Calculated properties

## indium gallium oxide (amorphous, 2 In per 1 Ga), O atom (bonded to 4 In; 3.11 Å from the defect) at an O vacancy holding one H (charge -1; as H on metal; the missing O was bonded to 1 In and 2 Ga; nearest metals In at 1.7 Å, Ga at 1.9 Å, Ga at 2.4 Å, In at 3.2 Å and Ga at 3.4 Å)
LAK on r2SCAN geometries results
remark: such values missed their lab check; a learned potential made the glass; it may ionize in a larger cell; metals trap two of the electrons, and in HSE06 such forms are almost never as stable as charge +1
¹⁷O NMR quadrupolar coupling parameter C_Q: -0.87 MHz

## gallium zinc oxide (amorphous, 5 Ga per 1 Zn), O atom (of a hydroxyl; neighbours Ga at 1.90 Å (which has 4 O), Ga at 2.04 Å (5 O); H at 0.982 Å; 0.98 Å from the defect) at interstitial H (charge +1; as a hydroxyl; nearest metals Ga at 2.3 Å, Ga at 2.4 Å, Ga at 2.6 Å, Zn at 2.6 Å and Ga at 3.1 Å)
LAK on r2SCAN geometries results
remark: such values missed their lab check; a learned potential made the glass
¹⁷O NMR quadrupolar coupling parameter C_Q: 5.95 MHz
EFG tensor asymmetry: 0.84

## gallium zinc oxide (amorphous, 2 Ga per 1 Zn), O atom (neighbours Ga at 1.97 Å (which has 4 O), Zn at 1.97 Å (4 O), Zn at 2.10 Å (4 O), Zn at 2.11 Å (4 O); 3.89 Å from the defect) at an O vacancy (charge 0; the missing O was bonded to 3 Ga; nearest metals Ga at 1.6 Å, Ga at 1.7 Å, Zn at 3.4 Å, Zn at 3.4 Å and Ga at 3.5 Å)
LAK on r2SCAN geometries results
remark: such values missed their lab check; a learned potential made the glass; includes a lasting rearrangement of the glass; the sign means little, as η is near 1
¹⁷O NMR quadrupolar coupling parameter C_Q: 3.36 MHz
EFG tensor asymmetry: 0.93

## amorphous Ga-Zn oxide (Ga:Zn = 1:1), O atom (bonded to 2 Ga and 2 Zn; 3.35 Å from the defect) at interstitial H (charge +1; as a hydroxyl; nearest metals Ga at 2.4 Å, Zn at 2.4 Å, Ga at 2.7 Å, Ga at 2.7 Å and Zn at 2.9 Å)
HSE06 on r2SCAN geometries results
remark: such values missed their lab check; a learned potential made the glass; includes a lasting rearrangement of the glass
¹⁷O NMR quadrupolar coupling parameter C_Q: 4.25 MHz

## amorphous In-Zn oxide (In:Zn = 1:1), O atom (bonded to 4 In; 3.29 Å from the defect) at interstitial H (charge -1; as a hydroxyl; nearest metals Zn at 2.5 Å, Zn at 2.7 Å, In at 2.8 Å, In at 2.8 Å and In at 3.0 Å)
HSE06 on r2SCAN geometries results
remark: such values missed their lab check; a learned potential made the glass; it may ionize in a larger cell; metals trap two of the electrons, and in HSE06 such forms are almost never as stable as charge +1
¹⁷O NMR quadrupolar coupling parameter C_Q: 2.17 MHz

## a-InGaZnO (In:Ga:Zn = 5:1:3), O atom (bonded to 3 In and 1 Zn; 3.00 Å from the defect) at two interstitial H from a split H2 (charge 0; as one H on metal and a hydroxyl; the metals nearest to either H are Zn at 1.7 Å, Zn at 2.0 Å, In at 2.5 Å, In at 2.6 Å and In at 2.6 Å)
LAK on r2SCAN geometries results
remark: such values missed their lab check; a learned potential made the glass
¹⁷O NMR quadrupolar coupling parameter C_Q: 2.15 MHz

## amorphous In-Ga-Zn oxide (In:Ga:Zn = 1:4:1), O atom (bonded to 2 Ga and 1 Zn; to 3 Ga without the defect; 1.68 Å from the defect) at an O vacancy holding one H (charge -1; as H on metal; the missing O was bonded to 2 Ga; nearest metals Ga at 1.9 Å, Ga at 2.3 Å, Zn at 2.6 Å, Ga at 2.9 Å and Zn at 3.0 Å)
HSE06 on r2SCAN geometries results
remark: such values missed their lab check; a learned potential made the glass; metals trap two of the electrons, and in HSE06 such forms are almost never as stable as charge +1
¹⁷O NMR quadrupolar coupling parameter C_Q: 4.93 MHz

## a-InGaZnO (In:Ga:Zn = 1:3:6), O atom (bonded to 1 Ga and 2 Zn; 3.11 Å from the defect) at an O vacancy holding two H (charge +2; as one H on metal and a hydroxyl; the missing O was bonded to 1 Ga and 3 Zn; nearest metals Ga at 1.6 Å, Zn at 2.1 Å, Zn at 2.1 Å, Zn at 2.6 Å and In at 3.4 Å)
r²SCAN results
remark: such values missed their lab check; a learned potential made the glass; the sign means little, as η is near 1
¹⁷O NMR quadrupolar coupling parameter C_Q: 5.44 MHz
EFG tensor asymmetry: 0.90

## indium zinc oxide (amorphous, 1 In per 5 Zn), O atom (bonded to 1 In and 3 Zn at 1.85 to 2.13 Å), defect-free, melt-quenched sample 3
r²SCAN results
remark: such values missed their lab check; a learned potential made the glass; the sign means little, as η is near 1
¹⁷O NMR quadrupolar coupling parameter C_Q: -1.84 MHz
EFG tensor asymmetry: 0.92

## a-InGaZnO (In:Ga:Zn = 3:2:1), O atom (bonded to 2 In and 2 Ga at 1.84 to 2.51 Å), defect-free, melt-quenched sample 4
r²SCAN results
remark: such values missed their lab check; a learned potential made the glass; the sign means little, as η is near 1
¹⁷O NMR quadrupolar coupling parameter C_Q: -3.24 MHz
EFG tensor asymmetry: 0.95

## indium gallium oxide (amorphous, 1 In per 5 Ga), O atom (bonded to 1 In and 2 Ga; 3.68 Å from the defect) at an O vacancy (charge +2; the missing O was bonded to 3 Ga; nearest metals Ga at 2.1 Å, Ga at 2.3 Å, Ga at 2.7 Å, Ga at 2.7 Å and Ga at 3.8 Å)
r²SCAN results
remark: such values missed their lab check; a learned potential made the glass
¹⁷O NMR quadrupolar coupling parameter C_Q: -4.41 MHz
EFG tensor asymmetry: 0.59

## indium gallium oxide (amorphous, 3 In per 1 Ga), O atom (bonded to 2 In and 1 Ga; 2.56 Å from the defect) at interstitial H (charge -1; as H on metal; nearest metals In at 1.8 Å, In at 2.0 Å, Ga at 2.9 Å, In at 3.1 Å and In at 3.3 Å)
HSE06 on r2SCAN geometries results
remark: such values missed their lab check; a learned potential made the glass; usually not the lowest form at this charge
¹⁷O NMR quadrupolar coupling parameter C_Q: 4.80 MHz

## amorphous In-Zn oxide (In:Zn = 5:1), O atom (bonded to 4 In; 2.69 Å from the defect) at an O vacancy (charge +2; the missing O was bonded to 4 In; nearest metals In at 2.4 Å, In at 2.4 Å, In at 2.5 Å, In at 2.6 Å and Zn at 3.7 Å)
HSE06 on r2SCAN geometries results
remark: such values missed their lab check; a learned potential made the glass
¹⁷O NMR quadrupolar coupling parameter C_Q: -2.59 MHz

## amorphous In-Ga-Zn oxide (In:Ga:Zn = 2:3:1), O atom (bonded to 2 In and 1 Ga; 3.28 Å from the defect) at interstitial H (charge -1; as a hydroxyl; nearest metals Zn at 2.3 Å, Ga at 2.5 Å, In at 2.7 Å, In at 3.0 Å and Ga at 3.1 Å)
LAK on r2SCAN geometries results
remark: such values missed their lab check; a learned potential made the glass; it may ionize in a larger cell; metals trap two of the electrons, and in HSE06 such forms are almost never as stable as charge +1; includes a lasting rearrangement of the glass
¹⁷O NMR quadrupolar coupling parameter C_Q: 4.80 MHz

## amorphous In-Ga-Zn oxide (In:Ga:Zn = 10:1:1), O atom (bonded to 3 In and 1 Zn; 2.43 Å from the defect) at interstitial H (charge -1; as a hydroxyl; nearest metals In at 2.3 Å, Zn at 2.4 Å, In at 2.5 Å, In at 2.7 Å and In at 2.9 Å)
HSE06 on r2SCAN geometries results
remark: such values missed their lab check; a learned potential made the glass; it may ionize in a larger cell; metals trap two of the electrons, and in HSE06 such forms are almost never as stable as charge +1; includes a lasting rearrangement of the glass
¹⁷O NMR quadrupolar coupling parameter C_Q: 3.24 MHz

## amorphous In-Ga-Zn oxide (In:Ga:Zn = 3:1:2), O atom (bonded to 1 In, 1 Ga and 1 Zn; 2.89 Å from the defect) at an O vacancy holding two H (charge +2; as one H on metal and a hydroxyl; the missing O was bonded to 1 In and 2 Zn; nearest metals Zn at 1.9 Å, Zn at 2.0 Å, In at 2.1 Å, In at 3.3 Å and Ga at 3.4 Å)
HSE06 on r2SCAN geometries results
remark: such values missed their lab check; a learned potential made the glass; the sign means little, as η is near 1
¹⁷O NMR quadrupolar coupling parameter C_Q: -4.27 MHz